Computed values

| formula | space group | case | theory | result |
|---|---|---|---|---|
| Co6ZrSi6 | P6/mmm | - | r2SCAN | formation energy -0.46 eV per atom |
| SnBF4I | C2/m | 119Sn Mössbauer spectrum | r²SCAN+rVV10 | isomer shift against CaSnO3 or SnO2 (Sn) 4.00 mm/s; quadrupole splitting (Sn) -1.81 mm/s; field gradient Vzz (Sn) 19.6 ×10²¹ V/m²; field gradient's asymmetry (Sn) 0.85 |
| Ge5As2Te8 | C2/m | - | r²SCAN+rVV10 | states at the Fermi level 0.26 per eV per atom |
| Tl2SnTeO6 | P-31c | - | r²SCAN+rVV10 | electrons per atom (filled shells, Sn 5p) 0.9; band centre from the valence band top (filled shells, Sn 5p) -4.80 eV; electrons per atom (filled shells, Te 5s) 0.7; band centre from the valence band top (filled shells, Te 5s) -10.41 eV; electrons per atom (filled shells, Te 5p) 1.3; band centre from the valence band top (filled shells, Te 5p) -6.07 eV |